With PBEsol, we obtain for ordered Sc0.4In0.4Ga0.2N [R3m, #160] a lattice constant a of 3.187 Å and a c-axis lattice parameter of 38.71 Å.